Computed values

1. Ta2VC3 [I4/mmm], neutral Ta vacancy, 30-atom cell, from the pure elements: LAK (remark: doubtful: it includes the strain energy of another functional's geometry) energy of formation 4.17 eV